Calculated properties

MACE-MPA-0 (machine-learned potential) gives rhombohedral ScLuO3 (R3) a polycrystalline shear wave velocity of 3.409 km/s and a θD^el of 484.6 K.